Computed values

Task: estimate the DFT (r2SCAN) result for TiSe3 (Cmcm, No. 63) (pressure: 1 GPa).
Answer: calculated band-gap energy 0.0 eV